| crystal | symmetry | theory | remark | excess enthalpy over a mechanical mixture of Pm-3m BaSr3O4 and Pm-3m BaCa3O4 [meV atom⁻¹] |
|---|---|---|---|---|
| ordered Ba0.25Sr0.5Ca0.25O | P4/mmm | SevenNet-0 (machine-learned potential) | doubtful: the cell and its end members may not have kept one structure | 12.54 |
| ordered Ba0.25Sr0.25Ca0.5O | P4/mmm | AM05 | doubtful: it includes the strain energy of another functional's geometry | 15.55 |